Computed values

PBEsol+DMFT predicts that VPtGa (#216) (with the lattice vectors of TaPtGa) has a long-time d-shell moment in the paramagnet (maximum over sites) of 0.197 Bohr magnetons and a largest instantaneous d-shell moment m_inst of 2.025 Bohr magnetons. PBEsol+DMFT predicts that FePd2Cu (#69) has a long-time d-shell moment in the paramagnet (maximum over sites) of 2.905 Bohr magnetons and a largest instantaneous d-shell moment m_inst of 3.014 Bohr magnetons.